Simulation summary

compound  system  functional  remark  result
intermediate in the aqueous cleavage of the Si-Si bond of Si(SiH3)2F-SiH3 (a cluster model of silicon) by HF  3 further explicit waters, etchant at 1 mol/L, associative path; at this point: adduct  B3LYP-D4/C-PCM  -  Si–Si_LG distance (LG: leaving group) 2.343 Å
O-site N dopant in amorphous InGaZnO (In/Ga/Zn = 1/1/4)  at an O site originally bonded to Ga at 1.83 Å, Zn at 1.98 Å, In at 2.05 Å  HISS  a learned potential made the glass; not checked against measurements, and a related check on crystals missed; a single hole may be bound too weakly; one site in one model  effective correlation energy U 0.49 eV
HfF4(100) with one added HfF4 unit  reaction Hf(acac)3* + F* + Sn(acac)2(g) → Hf(acac)4* + SnF(acac)(g) at the added Hf atom (originally bonded to 6 F), 1.52 nm² cell  HSE06-D3(BJ)//r²SCAN+rVV10  not checked against measurements; a state may be metastable; crowded by its periodic images  ligand uptake energy (negative = exothermic) 0.55 eV
adsorbed MoF6 on 4H-SiC(0001):OH with every surface Si site bearing one OH  coverage 1.02 per nm², intact  r²SCAN+rVV10  not checked against measurements; the gap nearly closes, so it's sensitive to the cell and method; an idealized termination  adsorption energy, negative when adsorption is favourable -0.34 eV